{"formula": "adsorbate-free β-Ga2O3(010)", "case": "I atom (bonded to Ga of the surface) of reacted SiH2I2 (split into SiH2 (on O) and 2 × I (on Ga)), adsorbed at a surface density of 0.73 × 10¹⁴ per cm²", "xc": "r²SCAN+rVV10", "remark": "the surface is metastable, as it has a lower form; other products may be lower", "I(adsorbate)-Ga(surface) bond distance [Å]": 2.54, "height above the topmost non-hydrogen atom of the adsorbate-free surface [Å]": 2.6}